Simulation summary

At the r²SCAN level, Ga5P2AsSb2 (No. 119) (under biaxial strain of -1% in the (001) plane) shows a volume of 23.7 Å³ per atom.
According to MS0, Cs2NiBrCl5 (I4mm) (-1.2% biaxial strain in the (001) plane) (remark: doubtful) has an electron effective mass of 1.33 electron masses.
According to B1WC, BaBiCuSe3 (No. 63) has a calculated smallest direct gap of 2.215 eV.
At the PET-OMAD-S (machine-learned potential) level, LuSe2 (No. 28) shows a formation energy of -1.33 eV per atom.